crystal; space group; functional; result
CuPtRhTi; Pmmm; PET-OMat-S (machine-learned potential); cell volume per atom 14.1 Å³/atom
RuZrSi; Pnma; r²SCAN; "lattice parameter a 6.508 Å; cell length b 4.094 Å; c-axis length 7.260 Å; ρ 7.567 g/cc; nearest-neighbor distance averaged over all atoms 2.567 Å; minimum distance from Ru to its nearest neighbors 2.433 Å"